Calculated properties

[rev-vdW-DF2//r2SCAN+rVV10] amorphous HfO2 with 6.7 OH per nm², HfCl4 adsorbed on a full inhibitor layer of 1,2-ethanedithiol (bound by ethanedithiol + OH* → C2H5S2* + H2O; 3.3 per nm²), 1.19 nm² cell (remark: not checked against measurements; one patch of a glass that a learned potential made): molecular adsorption energy, E(surface + molecule) − E(surface) − E(molecule) = -1.00 eV